{"compound": "Ba₄Sn₉Bi₃", "space_group": "#194", "method": "r2SCAN+rVV10", "shear modulus [GPa]": 19, "Young's modulus [GPa]": 48}